First-principles data

According to ωB97M-V//r2SCAN+rVV10, the reaction O-H* + Ru(dmpd)2 → O-Ru(dmpd)* + Hdmpd (Ru(dmpd)2 = bis(2,4-dimethylpentadienyl)ruthenium) at a full inhibitor layer of acetic acid (bound by AcOH + OH* → C2H3O2* + H2O; 3.4 per nm²) on amorphous SiO2 with 4.1 OH per nm² (1.45 nm² cell) (remark: not checked against measurements; one patch of a glass that a learned potential made; the slab has a lower form) has a ΔE_rxn (separated reactants → adsorbed products) of 0.24 eV and a reaction energy from the separated reactants to the separated products of 0.37 eV.
According to rev-vdW-DF2, NHN(ads) → NH(ads) + N(ads) on the Mo(111) surface (remark: not checked against measurements) has a reaction energy at infinite separation of the adsorbed species of -1.97 eV.
At the optB88-vdW//rev-vdW-DF2 level, the reaction SiHCH3* → CH3* + SiH* on Ru(0001) (remark: not checked against measurements; a bond is so stretched that an adsorbate may be little more than its pieces) shows a reaction energy at infinite separation of the adsorbed species of 0.46 eV.
According to RPBE//rev-vdW-DF2, the CH3N(CH3)CH2C(CH3)(O)O* + O* → CH3N(CH2)CH2C(CH3)(O)O* + OH* step on the (111) surface of Cu (remark: not checked against measurements) has a reaction energy at infinite separation of the adsorbed species of 0.10 eV.